DFT-PBE gives neutral antisite Cu on the Ga sublattice in Cu3Ga (space group P6_3/mmc) (24-atom cell) a mean outward relaxation of the nearest neighbours around the defect of -0.016 Å and a maximum atomic displacement in the host lattice of 0.024 Å.
DFT-PBEsol predicts that a neutral vacant Zr site in N2WZr (space group P-6m2) (32-atom cell) has a mean outward relaxation of the nearest neighbours around the defect of -0.077 Å and a maximum atomic displacement in the host lattice of 0.164 Å.
DFT-PBE gives a neutral vacant As site in AsGa3PSb (space group P3m1) (24-atom cell) a mean outward relaxation of the nearest neighbours around the defect of -0.193 Å and a maximum atomic displacement in the host lattice of 0.507 Å.
DFT-PBE gives neutral antisite Ru on the Cu sublattice in As2BaCuRu (space group I-4m2) (25-atom cell) a mean outward relaxation of the nearest neighbours around the defect of -0.022 Å and a maximum atomic displacement in the host lattice of 0.051 Å.
DFT (r2SCAN) predicts that a neutral Se vacancy in Pb5S3Se2 (space group C2/m) (30-atom cell) has a mean outward relaxation of the nearest neighbours around the defect of -0.108 Å and a maximum atomic displacement in the host lattice of 0.118 Å.
DFT-PBE gives a neutral vacant Li site in CoF4Li (space group P2_1/c) (36-atom cell) (remark: not the ground state) a mean outward relaxation of the nearest neighbours around the defect of 0.136 Å and a maximum atomic displacement in the host lattice of 0.211 Å.
DFT-PBE gives a neutral vacant P site (site 4 of 6) in AlGa2P3 (space group P3m1) (36-atom cell) a mean outward relaxation of the nearest neighbours around the defect of -0.191 Å and a maximum atomic displacement in the host lattice of 0.196 Å.
PBE+D3(BJ) gives a neutral vacant S site (site 1 of 3) in S3SeW2 (space group P3m1) (24-atom cell) a mean outward relaxation of the nearest neighbours around the defect of -0.043 Å and a maximum atomic displacement in the host lattice of 0.049 Å.
DFT-PBEsol predicts that a neutral vacant Ti site (site 3 of 3) in O8Ti3Zr (space group Cm) (36-atom cell) has a mean outward relaxation of the nearest neighbours around the defect of 0.137 Å and a maximum atomic displacement in the host lattice of 0.587 Å.
r²SCAN+D3(BJ) gives a neutral Bi vacancy in demicheleite-(Cl) (BiSCl) (space group Pnma) (24-atom cell) a mean outward relaxation of the nearest neighbours around the defect of -0.513 Å and a maximum atomic displacement in the host lattice of 2.299 Å.
DFT-PBEsol gives a neutral vacant In site in AlInSb2 (space group R3m) (28-atom cell) a mean outward relaxation of the nearest neighbours around the defect of -0.476 Å and a maximum atomic displacement in the host lattice of 0.565 Å.
DFT-PBEsol gives a neutral Hf vacancy in HfTiO4 (space group I-4m2) (30-atom cell) a mean outward relaxation of the nearest neighbours around the defect of 0.163 Å and a maximum atomic displacement in the host lattice of 0.469 Å.